Calculated properties

Crystal & Symmetry & Method & Formation energy [eV per atom] \\
\hline
monoclinic rhodium germanide Rh3Ge5 & P21/c & r²SCAN & -0.4 \\